interstitial oxygen in low-density amorphous InGaZnO4 (5.53 g/cm³), at a site where it rests at charge 0 as a peroxide ion, with O bonded to Zn at 2.00 Å, In at 2.16 Å, and O bonded to Zn at 2.06 Å, Zn at 2.11 Å, In at 2.28 Å, Fermi level at the conduction band minimum, against ½O2 by HSE (remark: a learned potential made the glass; not checked against measurements, and a related check on crystals missed; one site in one model; includes a lasting rearrangement of the glass) -> defect formation energy E^f[X^q] for q = -2 -1.06 eV
dmbd adsorbed on Al/Ru-terminated RuAl(110), dmbd: 2,3-dimethylbutadiene by RPBE//rev-vdW-DF2 (remark: the same calculation in rev-vdW-DF2 missed its lab check) -> energy of adsorption (negative = exothermic) -0.76 eV, formation energy w.r.t. CH4(g) + H2(g) 5.75 eV
nickel disilicide (space group Fm-3m), Co on Ni's site near Ni on Si's site by r²SCAN (remark: the real crystal may never be dilute in its defects; probably only metastable against splitting into two defects) -> Co offset from the closest perfect-lattice Ni site 0.16 Å
reaction SiH2Cl2* → SiHCl2* + H* on Si-terminated CoSi2(111) precovered with 2.7 Me-amd per nm², 1.49 nm² cell, Me-amd: N,N'-dimethylacetamidinate by rev-vdW-DF2 (remark: not checked against measurements; the layer rearranges into a lower form than its reference; the layer has a lower arrangement that the search missed) -> energy change of the surface reaction, each species adsorbed on its own -0.65 eV
cubic boron arsenide (space group F-43m), point defect Fe_B, net spin 5 μB at charge 0 and 4 μB at charge -1 by r²SCAN (remark: the spin is unsure; this method missed its lab check) -> (-/0) defect level above the top of the valence band 0.46 eV, (-/0) defect level below the bottom of the conduction band 0.92 eV
HfZrO4 (space group Pc), Co on Hf's site, polar orthorhombic phase, Hf and Zr in alternate (001) planes, charge -3, spin 1, about C1 symmetry, nucleus: Zr with 7 O at 1.97 to 2.29 Å, 3.15 Å from the atom with the most spin by DD-PBE0 on HSE06 geometries (remark: hardly checked against measurements for such a metal; the isotropic part is numerically unsure by about 3 MHz; the isotropic part lacks core polarization) -> isotropic hyperfine parameter a for zirconium-91 -1.93 MHz
protonolysis reaction SnCl4(g) + PH3(g) → Sn(PH2)Cl3(g) + HCl(g) by ωB97M-V//ωB97X-D3(BJ) -> κ_Eckart (highest TS, 100 °C) 2.2, κ_Eckart (highest TS, 200 °C) 1.6, κ_Eckart (highest TS, 300 °C) 1.4, κ_Eckart (highest TS, 400 °C) 1.3
a-InZnO (In:Zn = 1:2), O atom (neighbours Zn at 1.97 Å (which has 4 O), In at 2.10 Å (6 O), In at 2.14 Å (5 O), In at 2.40 Å (6 O)), defect-free, quenched sample 1, 1 eV broadening, energy scale calibrated to ZnO's measured peak by r2SCAN with half a core hole (remark: such values missed their lab check; a learned potential made the glass) -> leading-edge position of the O K-edge XAS at σ_abs = 0.25 Mb 531.61 eV, spectral centroid Ec of the oxygen K-edge absorption in the range 528 to 548 eV 538.63 eV, energy of the 1st of 4 peaks in the oxygen K-edge X-ray absorption spectrum 533.5 eV, absorption peak position E_peak at the O K edge (peak 2 of 4) 537.0 eV, O K-edge absorption peak energy (3rd of 4 peaks) 539.5 eV, energy of the 4th of 4 peaks in the oxygen K-edge X-ray absorption spectrum 544.3 eV